Computed values

- FeSn₂ (Fmmm): r²SCAN density of states within about 0.4 eV of the Fermi level 0.391 states/eV per atom, largest spin moment on one atom 2.450 μB; vs observed: FeSn2 (C16 (CuAl2 type), I4/mcm): ordered moment 1.64 μB (for Fe, 5 K)
- Pt₂NiAg₂Cu₇ (Pmmm), at 4 gigapascals: GGA-PBEsol (remark: doubtful: the average over energy may be far from the value at the Fermi level itself, and can even change the other way) density of states within about 0.4 eV of the Fermi level 0.462 states/eV per atom